Computed values

## Rh3Se8 (space group R-3)
linear response in r²SCAN results
electron-phonon interaction constant λ: 0.24

## vanadium(II) oxide (space group Pmmn), temperature: 300, mass of: O, mass: 51.0
Boltzmann equation in the hybrid HSE06, with O's mass set to 51 results
remark: without scattering by spins
HSE06 Boltzmann-transport mean phonon thermal conductivity at 300 K with mass substitution on one element: 63.28 W/m-K
largest eigenvalue of the κl tensor at 300 K (Peierls–Boltzmann equation, HSE06, mass of one species rescaled): 76.09 W/m-K
smallest principal value of the HSE06 BTE lattice thermal conductivity tensor at 300 K with the mass of one element artificially altered: 54.58 W/m-K
lattice thermal conductivity anisotropy ratio κ_max/κ_min at 300 K (BTE, HSE06, one element's mass changed): 1.39
mean lattice thermal conductivity κl at 300 K from HSE06 Boltzmann transport, with all elements monoisotopic and one assigned a different mass: 63.74 W/m-K
HSE06 phonon BTE thermal conductivity in the a direction at 300 K with a modified mass for one atomic species: 76.09 W/m-K

## NaNiCo3O8 (space group C2/m)
PBEsol+DMFT at 600 K with no U on the anions, paramagnetic, from the conductivity under 0.5 eV results
remark: as a metal, which may be false
effective plasma frequency ωp from the DMFT optical spectral weight below 0.5 eV: 1.43 eV

## ordered Mg0.75Zn0.25Te (space group I-42m), temperature: 300
r²SCAN+rVV10 results
lattice thermal conductivity κL in the c direction at 300 K from the phonon BTE with the r2SCAN functional: 10.84 W/m-K